Crystal  System  Method  Remark  Result
the (10-13)[1-210] symmetric tilt grain boundary in hcp Hf  -  PBEsol + Landauer transport  the same calculation in r2SCAN missed its lab check  AR 2.52 fΩ m²; mean electron reflectivity 59.6 %; area-normalised Landauer conductance, G/A 0.2362 ×10¹⁵ S/m²
bcc Mo(110) / 4 atomic planes of fcc Ir(111) / bcc Mo(110) junction  bottom layer first, near-coincidence cell with 14, 15 and 14 surface unit cells, strain no more than 1.5%, twist angles between neighbouring crystals' close-packed directions θ_1 = 11°, θ_2 = 11°  r2SCAN + Landauer transport  this method missed its lab check on sharp joins of pure metals; an idealized interface  AR 1.69 fΩ m²; mean electron reflectivity 66.4 %; area-normalised Landauer conductance, G/A 0.3920 ×10¹⁵ S/m²
Σ43 (761)[-111] symmetric tilt grain boundary in fcc Al  -  r2SCAN + Landauer transport  this method missed its lab check  AR 0.265 fΩ m²; mean electron reflectivity 26.7 %; area-normalised Landauer conductance, G/A 1.006 ×10¹⁵ S/m²
Σ35 (513)[11-2] symmetric tilt grain boundary in fcc Ir  -  PBEsol + spin-orbit coupling + Landauer transport  the same calculation in r2SCAN missed its lab check  AR 0.527 fΩ m²; mean electron reflectivity 50.6 %; area-normalised Landauer conductance, G/A 0.9592 ×10¹⁵ S/m²
Σ5 (430)/(100)[001] asymmetric tilt grain boundary in fluorite CoSi2  -  PBEsol + Landauer transport  the same calculation in r2SCAN missed its lab check on pure metals' clean boundaries; its magnetic state is unsure  AR 2.51 fΩ m²; mean electron reflection probability for incidence from the (430) grain 66.9 %; mean electron reflection probability for incidence from the (100) grain 66.8 %; area-normalised Landauer conductance, G/A 0.2668 ×10¹⁵ S/m²
hcp Ti(0001) – CsCl-type RuAl(110) heterointerface  bottom layer named first, 10:6 surface-cell coincidence, residual strain ≤ 0.8%, close-packed rows at 19° to those of the preceding crystal  LAK + Landauer transport  the same calculation in r2SCAN missed its lab check on sharp joins of pure metals; an idealized interface; may not be converged  AR 4.12 fΩ m²; average electron reflection coefficient, incident from the bottom Ti 70.8 %; mean interface reflection probability for electrons from the upper RuAl 86.1 %; area-normalised Landauer conductance, G/A 0.1902 ×10¹⁵ S/m²
(213̄2) boundary between twin-related grains of WC-type MoP  -  r2SCAN + Landauer transport  this method missed its lab check on pure metals' clean boundaries  AR 2.27 fΩ m²; mean electron reflectivity 60.1 %; area-normalised Landauer conductance, G/A 0.2645 ×10¹⁵ S/m²
the fcc Cu(111) / I4/mmm Al4Ca(100) junction  listed from the bottom up, matched at 26:3 surface cells, strained by up to 2%, each crystal's close-packed rows turned from the last one's by 8°  PBEsol + Landauer transport  the same calculation in r2SCAN missed its lab check on sharp joins of pure metals; an idealized interface  AR 2.18 fΩ m²; average electron reflection coefficient, incident from the bottom Cu 76.3 %; mean interface reflection probability for electrons from the upper Al₄Ca 38.7 %; area-normalised Landauer conductance, G/A 0.2642 ×10¹⁵ S/m²
the rock-salt TiN(001) / Al-terminated θ-CuAl2(110) junction  listed from the bottom up, matched at 12:5 surface cells, strained by up to 2.2%, each crystal's close-packed rows turned from the last one's by 16°  LAK + Landauer transport  the same calculation in r2SCAN missed its lab check on sharp joins of pure metals; an idealized interface; may not be converged; a lower structure may exist  AR 2.05 fΩ m²; average reflection probability for electrons incident from the lower TiN 71.1 %; mean interface reflection probability for electrons from the upper CuAl₂ 62.9 %; area-normalised Landauer conductance, G/A 0.3275 ×10¹⁵ S/m²
Mo/B/Mo sandwich with bcc (110) leads and an B coverage of 3.6 atoms/nm²  stack given from the bottom upwards, close-packed rows aligned  r2SCAN + Landauer transport  this method missed its lab check on sharp joins of pure metals; an idealized interface  AR 0.280 fΩ m²; mean electron reflectivity 24.5 %; area-normalised Landauer conductance, G/A 0.8744 ×10¹⁵ S/m²
asymmetric 22.6° grain boundary (13 -11 3)/(7 13 -9) (Σ13) in fcc Rh  -  PBEsol + Landauer transport  the same calculation in r2SCAN missed its lab check  AR 0.405 fΩ m²; mean electron reflection probability for incidence from the (13 1̄1 3) grain 48.3 %; mean electron reflection probability for incidence from the (7 13 9̄) grain 47.5 %; area-normalised Landauer conductance, G/A 1.183 ×10¹⁵ S/m²
Σ81 (778)[1-10] symmetric tilt grain boundary in bcc W  -  PBEsol + spin-orbit coupling + Landauer transport  the same calculation in r2SCAN missed its lab check  AR 1.32 fΩ m²; mean electron reflectivity 51.1 %; area-normalised Landauer conductance, G/A 0.3874 ×10¹⁵ S/m²
52.2°-misoriented bicrystal of CsCl-type RuAl with Ru replaced by Al at the asymmetric Σ75 (3 4̄ 0)/(2 1̄1 10) interface  antisites at 3.0 at./nm² in the lowest-energy distribution found  PBEsol + Landauer transport  the same calculation in r2SCAN missed its lab check on pure metals' clean boundaries  AR 1.97 fΩ m²; mean electron reflection probability for incidence from the (3 4̄ 0) grain 72.8 %; mean electron reflection probability for incidence from the (2 1̄1 10) grain 72.9 %; area-normalised Landauer conductance, G/A 0.3706 ×10¹⁵ S/m²
interface joining the (111) face of fcc copper to the (110) face of CsCl-type OsSi  stack given from the bottom up, 18/8 in-plane cell matching, maximum strain 1.5%, parallel close-packed rows  r2SCAN + Landauer transport  this method missed its lab check on sharp joins of pure metals; an idealized interface  AR 4.76 fΩ m²; average electron reflection coefficient, incident from the bottom Cu 85.8 %; mean interface reflection probability for electrons from the upper OsSi 65.0 %; area-normalised Landauer conductance, G/A 0.1585 ×10¹⁵ S/m²
hcp Ru(0001) – CsCl-type NiAl(110) heterointerface  stack given from the bottom up, 11/6 in-plane cell matching, maximum strain 1.7%, parallel close-packed rows  LAK + Landauer transport  the same calculation in r2SCAN missed its lab check on sharp joins of pure metals; an idealized interface  AR 1.30 fΩ m²; average electron reflection coefficient, incident from the bottom Ru 71.7 %; mean interface reflection probability for electrons from the upper NiAl 53.3 %; area-normalised Landauer conductance, G/A 0.4805 ×10¹⁵ S/m²
Pt-rich antiphase boundary on (1 1 1) with displacement vector 1/2[1 0 0] in fluorite PtAl2  -  PBEsol + Landauer transport  the same calculation in r2SCAN missed its lab check on pure metals' clean boundaries  AR 0.742 fΩ m²; mean electron reflectivity 40.8 %; area-normalised Landauer conductance, G/A 0.5499 ×10¹⁵ S/m²
the Σ9 (111)/(-1-15)[1-10] asymmetric tilt grain boundary in fluorite NiSi2  -  PBEsol + Landauer transport  the same calculation in r2SCAN missed its lab check on pure metals' clean boundaries; a lower structure may exist  AR 4.84 fΩ m²; mean electron reflection probability for incidence from the (111) grain 75.1 %; mean electron reflection probability for incidence from the (1̄1̄5) grain 72.8 %; area-normalised Landauer conductance, G/A 0.1528 ×10¹⁵ S/m²
[11̄0] asymmetric tilt boundary Σ3(774)/(558) in BCC Nb  -  LAK + Landauer transport  the same calculation in r2SCAN missed its lab check; may depend on the cell's size  AR 0.731 fΩ m²; mean electron reflection probability for incidence from the (774) grain 57.4 %; mean electron reflection probability for incidence from the (558) grain 57.5 %; area-normalised Landauer conductance, G/A 0.7862 ×10¹⁵ S/m²
the Σ5 (430)/(100)[001] asymmetric tilt grain boundary in fcc Cu  -  LAK + Landauer transport  the same calculation in r2SCAN missed its lab check  AR 0.219 fΩ m²; mean electron reflection probability for incidence from the (430) grain 22.1 %; mean electron reflection probability for incidence from the (100) grain 17.7 %; area-normalised Landauer conductance, G/A 0.9085 ×10¹⁵ S/m²
(437̄1) TB in hcp-Ru  -  r2SCAN + Landauer transport  this method missed its lab check  AR 0.400 fΩ m²; mean electron reflectivity 37.3 %; area-normalised Landauer conductance, G/A 0.9329 ×10¹⁵ S/m²
the Σ19 (331)[1-10] symmetric tilt grain boundary in fcc Au  -  r2SCAN + Landauer transport  this method missed its lab check  AR 0.310 fΩ m²; mean electron reflectivity 21.6 %; area-normalised Landauer conductance, G/A 0.6971 ×10¹⁵ S/m²
the fcc Rh(111) / 7 atomic planes of Ta-terminated rock-salt TaN(111) / fcc Rh(111) junction  listed from the bottom up, matched at 4:3:4 surface cells, strained by up to 0.1%, each crystal's close-packed rows turned from the last one's by 30° then 30°, the two leads aligned  r2SCAN + Landauer transport  this method missed its lab check on sharp joins of pure metals; an idealized interface; it has moments that may be an artifact  AR 1.26 fΩ m²; mean electron reflectivity 73.5 %; area-normalised Landauer conductance, G/A 0.5852 ×10¹⁵ S/m²
the (10-13)[1-210] symmetric tilt grain boundary in AlB2-type TiB2  -  LDA + Landauer transport  the same calculation in r2SCAN missed its lab check on pure metals' clean boundaries; its magnetic state is unsure  AR 3.81 fΩ m²; mean electron reflectivity 53.5 %; area-normalised Landauer conductance, G/A 0.1403 ×10¹⁵ S/m²
(202̄1)[12̄10] symmetric tilt GB in hcp Os  -  PBEsol + Landauer transport  the same calculation in r2SCAN missed its lab check  AR 0.759 fΩ m²; mean electron reflectivity 48.2 %; area-normalised Landauer conductance, G/A 0.6350 ×10¹⁵ S/m²